Simulation summary

crystal & symmetry & theory & result \\
\hline
monoclinic AuIn$_3$Sn & C2/m, No. 12 & r2SCAN meta-GGA & free-carrier plasma frequency 5.41 eV; √⟨v_F²⟩ 8.49 ×10⁵ m/s; ρ$_{0λ}$ product 15.2 ×10⁻¹⁶ Ω m²; ħω_p,min 5.09 eV; largest principal plasma frequency 5.91 eV; ρλ product along the best axis 13.2 ×10⁻¹⁶ Ω m² \\
Na2Cu2TeO6 & C2/m & HSE06 hybrid DFT & highest Cu on-site moment magnitude within atom-centered spheres 0.73 Bohr magnetons; highest O on-site moment magnitude within atom-centered spheres 0.10 Bohr magnetons \\